Computed values

crystal & space group & method & remark & E$_{f}$ [eV/atom] \\
\hline
Ag$_{2}$Ru & Fm$\bar{3}$m & DFT (PBEsol) & doubtful: it includes the strain energy of another functional's geometry & 1.18 \\